Simulation summary

When a W(V) center in γ-VH2 (substitution level 1/16) is calculated with PBEsol, the energy of substitution is 1.43 eV.